Computed values

We ran r²SCAN on a (101)-oriented AlIrSc surface [Pnma, no. 62] and found that its work function is 3.71 eV.
We ran r²SCAN on a (110)-oriented SnZrMg₂ surface [P4/mmm, no. 123] and found that its work function is 3.46 eV.
When a (310)-oriented GaRuCo₄ surface [C2/m, no. 12] is calculated with r²SCAN, the work function is 4.78 eV.
We ran r²SCAN on a (011̄2)-oriented Ga₂Ru₃Hf surface [P3̄m1, no. 164] and found that its work function is 4.54 eV.
We ran r²SCAN on a (213̄0)-oriented Al₃IrTi₂ surface [P6₃/mmc, no. 194] and found that its work function is 4.00 eV.
When a (101)-oriented γ-titanium aluminide surface [P4/mmm, no. 123] is calculated with r²SCAN+rVV10, the work function is 4.42 eV.
When a (332)-oriented CuZr₄Si surface [P4/mcc, no. 124] is calculated with r²SCAN, the work function is 3.88 eV.
When the (0001) surface of ZrTi2C2 [R-3m] is calculated with r²SCAN, the work function is 4.49 eV.
We ran r²SCAN+rVV10 on the (101) surface of SrPdIn [Pnma] and found that its work function is 2.80 eV.
We ran r²SCAN on a (001)-oriented chromium dioxide surface [Pnma, no. 62] and found that its work function is 6.42 eV.
We ran r²SCAN on the (20-1) surface of Sr2Rh2Si [C2/c] and found that its work function is 2.85 eV.
When a (301)-oriented Pd₅Fe₄ surface [I4/mmm, no. 139] is calculated with r²SCAN, the work function is 4.70 eV.
When a (202̄1)-oriented Ag₅Ba surface [P6/mmm, no. 191] is calculated with r²SCAN, the work function is 3.08 eV.
When the (110) surface of ZnMo2O4 [Ima2] is calculated with r²SCAN, the work function is 3.26 eV.
We ran r²SCAN on a (110)-oriented Tl₅Ho₃ surface [Cmcm, no. 63] and found that its work function is 3.81 eV.
When a (101)-oriented Sn₃Ag₅Ba₂ surface [Ibam, no. 72] is calculated with r²SCAN+rVV10, the work function is 3.68 eV.